With r2SCAN+U, we obtain for SrMgCo(PO4)2 (P-1) a magnetic moment of 0.00 μB/atom.
With r2SCAN, we obtain for Cu2PSe4 (I-42m, no. 121) a magnetic moment of 0.00 μB/atom.
With r2SCANh, we obtain for In8GeSi7O28 (Cm, no. 8) a magnetic moment of 0.00 μB/atom.
Calculations on Hg2SiO4 (Pnma, no. 62) with r2SCAN yield a magnetic moment of 0.00 μB/atom.
With r2SCAN, we obtain for Sr2Zr7O16 (R-3, no. 148) a magnetic moment of 0.00 μB/atom.
Calculations on Mg7Al22O40 (Cm, no. 8) with r2SCAN yield a magnetic moment of 0.00 μB/atom.
Calculations on Sb2Se2S (R3m, no. 160) with rev-vdW-DF2 yield a magnetic moment of 0.00 μB/atom.
Calculations on SrPdIn6 (P4/mmm, no. 123) with r2SCAN yield a magnetic moment of 0.00 μB/atom.